DFT results

Compound, System, Functional, Remark, Result
N dangling bond (backed by three Si) near the interface of Si3N4 on Si(111), "5.2 Å into the amorphous Si3N4 from interface 1, total charge 0, reaction: N• + H2 → N-H + H", RPBE, one path at one site in one model; not checked against measurements, energy of the transition state relative to the neutral passivated site alone and a free H atom 0.35 eV; energy of the final state relative to the neutral passivated site alone and a free H atom 0.35 eV
near-interface arsenic dangling bond (backed by two gallium atoms and one aluminum atom) in a stack of Al₂O₃ on arsenic-terminated GaAs(001), "1.0 Å into the GaAs from interface 2, the lower As-terminated (001) face of GaAs against Al2O3, total charge 0, reaction: among the atoms of As• + HF, a step that breaks As-H and Al-F and forms As-H and Al-F", RPBE, "one path at one site in one model; a more direct path may be much lower; an end point may not be fully relaxed; more than one step, with one saddle converged; not checked against measurements", energy of the transition state relative to the neutral passivated site alone and a free H atom -0.74 eV